Simulation summary

We ran r2SCAN on Cu5Ge2 (space group R3m, no. 160) and found that its permittivity at 633 nm (ε1) is -5.9 and its permittivity at 633 nm (ε2) is 5.4.

We ran r2SCAN+rVV10 on InPd3Sr2Sb4 (space group P-4m2, no. 115) and found that its permittivity at 633 nm (ε1) is 2.9 and its permittivity at 633 nm (ε2) is 12.